Calculated properties

| Crystal | Symmetry | Method | Remark | Enthalpy of formation [eV atom⁻¹] | observed |
|---|---|---|---|---|---|
| AuCoSe2 | P63/mmc | HSE06 hybrid DFT | - | -0.33 | - |
| TaZrCN | Pmm2, orthorhombic | DFT-LDA | - | -1.29 | - |
| YRu₂P₂ | I4/mmm, tetragonal | r²SCAN-L | - | -1.01 | - |
| AsGaO2S | P4mm | rVV10 | - | -1.08 | - |
| LaAl | Pm-3m, cubic | DFT-LDA | - | -0.33 | - |
| GaHBr | C2/m, monoclinic | PET-OMat-S (machine-learned potential) | - | -0.44 | - |
| ScRhZn₂Cd₂ | Imm2, orthorhombic | SCAN | doubtful: it includes the strain energy of another functional's geometry | -0.31 | - |
| YSI | Pmmn | rVV10 | - | -2.08 | - |
| AgGaTe₂ (silver gallium telluride) | P-4m2, tetragonal | DFT (PBEsol) | - | -0.20 | AgGaTe2 (I-42d): formation enthalpy = -140.2 kJ/mol |
| Mo₆Sn₂O | Fm-3m, cubic | r2SCAN meta-GGA | - | -0.05 | - |
| InGa₃Al₂N₆ | Cm, monoclinic | DFT (PBEsol) | - | -0.73 | - |
| NbNi₄ | I4/m, tetragonal | RPA@r²SCAN | - | -0.16 | - |
| Mg₃Hg₂ZnSe₆ | P3m1, trigonal | r2SCAN meta-GGA | - | -0.94 | - |
| TiRhAg₂ | I4/mmm, tetragonal | HSE06 hybrid DFT | - | -0.21 | - |
| Ta2CrRu | P4/mmm | HSE06 hybrid DFT | - | -0.25 | - |
| Pb₂Zn₃S₃Te₂ | R3m, rhombohedral | SG4 | - | -0.33 | - |
| L12 VIr₃ | - | r2SCAN meta-GGA | - | -0.53 | - |
| SrSb3 | C2/m | MACE-MPA-0 (machine-learned potential) | - | -0.44 | - |
| TiFeIrIn | F-43m, cubic | DFT (PBEsol) | - | -0.36 | - |
| In₂Al₂N₃Sb | C2, monoclinic | DFT (PBEsol) | - | -0.28 | - |
| ZrSc7Sn4 | I-42m | WC | doubtful: it includes the strain energy of another functional's geometry | -0.61 | - |
| Cd₂AlNO₂ | Cmc2₁, orthorhombic | r²SCAN+D3(BJ) | - | -1.43 | - |
| Zn8Se5Te3 | P3m1 | r2SCAN meta-GGA | - | -0.71 | - |
| CaVO₃ | Cmcm, orthorhombic | r2SCAN meta-GGA | - | -2.99 | - |